Calculated properties

amorphous SiO2 with 4.1 OH per nm², band of the bend of OH bonded to Si (the highest in wavenumber of 3 such; one mode per cell) at the reacting site before the step O-H* + SiMe3(NMe2) → O-SiMe2(NMe2)* + CH4, 1.5 nm² cell
functional: r²SCAN+rVV10
remark: such values missed their lab check in r2SCAN+rVV10; one small patch, and a learned potential made the glass
harmonic frequency: 1142 1/cm
harmonic wavenumber ν̃ of the deuterated analogue (D instead of H): 856 1/cm

clean Ru(0001) surface, band of the in-plane vibration of H bonded to three Ru (the 2nd highest in wavenumber of 3 such; one mode per cell) at the reacting site after the step SiH2Cl* → SiH2* + Cl* (earlier: SiH2Cl2 dissociates at its bond to Cl), simulation cell of 1.0 nm²
functional: rev-vdW-DF2
remark: such values missed their lab check in r2SCAN+rVV10; two H had left the Si atom beforehand, which the equation doesn't show; the product may have lower forms
harmonic frequency: 826 1/cm